Calculated properties

## amorphous-phase TiSi₂O₆, one CH4 molecule, most favorable site in one cell, center to nearest glass atom 3.2 Å before insertion, shortest contact after insertion 2.72 Å for H–O, no thermal motion
r2SCAN+rVV10 results
remark: a learned potential made the glass
sum of the net Bader charges of the molecule's atoms: 0.00 e
r_max (longest bond in the molecule): 1.095 Å
maximum host-atom displacement: 0.08 Å
glass strain energy: 0.01 eV

## hexagonal GaN, nearest-neighbor B_Ga–Li_Ga pair, charge -1, spin 1/2, about C1 symmetry, nucleus: N with 1 B at 1.61 Å and 2 Ga at 2.01 to 2.02 Å, with the most spin
HSE06 results
isotropic hyperfine parameter A_iso of ¹⁴N: 33.0 MHz
nitrogen-14 anisotropic hyperfine parameter (A∥ − a)/2: 37.9 MHz
quadrupolar coupling constant CQ for nitrogen-14: 3.96 MHz
electric field gradient asymmetry parameter: 0.32
atomic spin population (Voronoi partitioning): 0.812 electrons
integrated s spin density inside the atomic PAW sphere: 0.022 electrons

## Cu (Fm3̄m, no. 225), under uniaxial tension along [211], all other stress components relaxed
r2SCAN results
minimum phonon frequency over q-points commensurate with a small supercell at a tensile strain of 5% (excluding acoustic modes at Γ, imaginary given as negative): 2.54 THz
minimum phonon frequency over q-points commensurate with a small supercell at a tensile strain of 7.5% (excluding acoustic modes at Γ, imaginary given as negative): 2.04 THz

## clean Rh(111) surface, band of the umbrella of CH3 bonded to O (one mode per cell) at the reacting site before the step OMe* + H* → MeOH (earlier: MeOH dissociates at a bond to H), 1.0 nm² supercell
PBEsol results
remark: not checked against measurements
IIR per cell (E ⊥ surface): 0.8 km/mol